Ti2ZnN in Cmcm
functional: r2SCAN meta-GGA
r2SCAN electron-phonon resistivity at 300 K in the lowest-resistivity direction, including any SOC correction: 38.21 uOhm cm

Ba$_{2}$Cu$_{6}$P$_{3}$ in P$\bar{6}$2m
functional: r2SCAN meta-GGA
r2SCAN electron-phonon resistivity at 300 K in the lowest-resistivity direction, including any SOC correction: 11.54 uOhm cm

GaTi$_{3}$N$_{4}$ in Pm$\bar{3}$m
functional: r2SCAN meta-GGA
r2SCAN electron-phonon resistivity at 300 K in the lowest-resistivity direction, including any SOC correction: 29.43 uOhm cm

Nb$_{6}$Mo$_{5}$Ru in Immm
functional: r2SCAN meta-GGA
r2SCAN electron-phonon resistivity at 300 K in the lowest-resistivity direction, including any SOC correction: 6.76 uOhm cm

ZrTi$_{5}$C$_{6}$ in C2/m
functional: r2SCAN meta-GGA
r2SCAN electron-phonon resistivity at 300 K in the lowest-resistivity direction, including any SOC correction: 14.67 uOhm cm

PdIn in Pm-3m
functional: r2SCAN meta-GGA
r2SCAN electron-phonon resistivity at 300 K in the lowest-resistivity direction, including any SOC correction: 10.34 uOhm cm

Sc$_{5}$Se$_{6}$ in C2/m
functional: r2SCAN meta-GGA
r2SCAN electron-phonon resistivity at 300 K in the lowest-resistivity direction, including any SOC correction: 28.92 uOhm cm

ScNb$_{3}$C$_{4}$ in Cmmm
functional: r2SCAN meta-GGA
r2SCAN electron-phonon resistivity at 300 K in the lowest-resistivity direction, including any SOC correction: 26.60 uOhm cm

RhBe in Pm$\bar{3}$m
functional: r2SCAN meta-GGA
r2SCAN electron-phonon resistivity at 300 K in the lowest-resistivity direction, including any SOC correction: 6.03 uOhm cm

KCu$_{3}$As$_{2}$ in C2/m
functional: r2SCAN meta-GGA
r2SCAN electron-phonon resistivity at 300 K in the lowest-resistivity direction, including any SOC correction: 17.70 uOhm cm

rock-salt LaO in Fm-3m
functional: r2SCAN meta-GGA
r2SCAN electron-phonon resistivity at 300 K in the lowest-resistivity direction, including any SOC correction: 32.23 uOhm cm

Sc$_{3}$ZrN$_{4}$ in Cmmm
functional: r2SCAN meta-GGA
r2SCAN electron-phonon resistivity at 300 K in the lowest-resistivity direction, including any SOC correction: 11.14 uOhm cm